DFT results

Mg₂EuCu₉ (P6₃/mmc, hexagonal) by r2SCAN+D3(BJ) -> net moment 0.60 μB/atom
Ge₃As₄ (P4̄3m, cubic) by PBEsol+D3(BJ) (remark: doubtful) -> longitudinal speed of sound in a polycrystal 4.033 km/s, transverse speed of sound in a polycrystal 1.984 km/s, elastic Debye temperature 237.2 K